{"formula": "Al3Ba2InO8", "sg": "P3, No. 143", "xc": "DFT-HSE06", "average electron effective mass [m₀]": 0.47}
{"formula": "36H-SiC", "sg": "P3m1", "case": "-2.25% biaxial strain in the (0001) plane", "xc": "r²SCAN+D3(BJ)", "average electron effective mass [m₀]": 0.53, "measured": "unstrained SiC (phase not stated): electron mass 0.6 m_e (mean value)"}
{"formula": "digallium pentatelluride (Ga2Te5)", "sg": "I4/m, No. 87", "case": "+2.25% shear strain between [001] and [100]", "xc": "AM05", "remark": "doubtful", "average electron effective mass [m₀]": 0.16}
{"formula": "H2La2STe", "sg": "P-3m1, No. 164", "case": "+2% uniaxial strain along [1-100]", "xc": "DFT-PBEsol", "average electron effective mass [m₀]": 0.31}
{"formula": "N-niobium(V) oxide", "case": "-3.6% biaxial strain in the (001) plane", "xc": "DFT-HSE06", "average electron effective mass [m₀]": 0.85, "measured": "Nb2O5 (α): electron mass 4 m_e (oxygen-deficient, n-type, Seebeck effect)"}
{"formula": "AlGa3N3P", "sg": "R3m, No. 160", "xc": "DFT-PBEsol", "remark": "doubtful: the gap is so narrow that the bands may be inverted", "average electron effective mass [m₀]": 0.24}
{"formula": "AgBaScSe3", "sg": "P21/m, No. 11", "case": "-1.6% biaxial strain in the (001) plane", "xc": "DFT-PBEsol", "average electron effective mass [m₀]": 0.47}
{"formula": "C8H6N2O2S4", "sg": "P-1, No. 2", "case": "at 1.5 GPa", "xc": "r²SCAN+rVV10", "average electron effective mass [m₀]": 0.76}
{"formula": "Ag2CdS3SiTe", "sg": "Pm, No. 6", "xc": "DFT-r2SCAN", "average electron effective mass [m₀]": 0.18}
{"formula": "BaScAuTe3", "sg": "Cmcm", "xc": "AK13", "remark": "doubtful", "average electron effective mass [m₀]": 1.18}
{"formula": "AuF6GaNa2", "sg": "C2/m, No. 12", "case": "-0.5% biaxial strain in the (100) plane", "xc": "DFT-r2SCAN", "average electron effective mass [m₀]": 0.87}
{"formula": "CdCsLiSe2", "sg": "Cm, No. 8", "xc": "vdW-DF3-opt2", "average electron effective mass [m₀]": 0.21}
{"formula": "C8H20Cl4Se2Sn", "sg": "P21/c, No. 14", "xc": "HSE06+D3(BJ)", "average electron effective mass [m₀]": 1.70}
{"formula": "CdSSe5Zn5", "sg": "P3m1, No. 156", "case": "-0.8% uniaxial strain along [11-20]", "xc": "DFT-r2SCAN", "average electron effective mass [m₀]": 0.13}
{"formula": "Al4AsInPSb3", "sg": "P1, No. 1", "case": "P1 order with 80% unlike pairs", "xc": "DFT-PBEsol", "average electron effective mass [m₀]": 0.22}
{"formula": "Ta2NbSbO10", "sg": "Pm", "case": "+4.5% biaxial strain in the (010) plane", "xc": "DFT-PBEsol", "remark": "doubtful", "average electron effective mass [m₀]": 1.37}
{"formula": "Mg2S4Ti", "sg": "P-3m1, No. 164", "xc": "TASK", "average electron effective mass [m₀]": 0.75}
{"formula": "K2MnCl4Br2", "sg": "I4/mmm", "xc": "DFT (LDA)", "average electron effective mass [m₀]": 0.64}
{"formula": "AgAlSc4Se8", "sg": "P-42m, No. 111", "case": "-1.2% uniaxial strain along [100]", "xc": "DFT-r2SCAN", "average electron effective mass [m₀]": 3.33}
{"formula": "BiGaPt2Zr2", "sg": "I-42d, No. 122", "case": "+2% biaxial strain in the (110) plane, other dimensions held", "xc": "DFT-r2SCAN", "average electron effective mass [m₀]": 0.82}
{"formula": "rhombohedral Bi2Te3", "sg": "R-3m", "case": "+2.4% uniaxial strain along [0001], other dimensions held", "xc": "DFT (LDA)", "remark": "doubtful: the gap is so narrow that the bands may be inverted", "average electron effective mass [m₀]": 0.08, "measured": "unstrained Bi2Te3 (tetradymite, R-3m): electron mass 0.58 m_e (density-of-states)"}
{"formula": "BaAl2SnO6", "sg": "R-3", "xc": "DFT-r2SCAN", "average electron effective mass [m₀]": 0.46}
{"formula": "iodine pentafluoride (IF5)", "sg": "Cmc21, No. 36", "xc": "GLLB-SC", "remark": "doubtful", "average electron effective mass [m₀]": 1.63}
{"formula": "MgO2Sn", "sg": "P21/m, No. 11", "case": "on the lattice of SnCdO2", "xc": "DFT-PBEsol", "remark": "doubtful", "average electron effective mass [m₀]": 0.67}